The initial uptake of MoO2Cl2 with no inhibitor on pristine Co(0001) compared to a-HfO₂ with a surface OH density of 6.7 per nm² (precursor at 10 Pa) was studied in transition-state theory on rev-vdW-DF2//r²SCAN+rVV10 (no better than guessing on published processes) (remark: this method missed its lab check on sticking probabilities; first steps on ideal surfaces, not a film's selectivity; one patch of a glass that a learned potential made; this approach missed its lab check on selectivity; uptake on Co(0001) may be too high), where its log10(R_Co(0001)/R_HfO₂) for uptake at 250 °C equals 0.0 and its log10(R_Co(0001)/R_HfO₂) for uptake at 400 °C equals 0.1.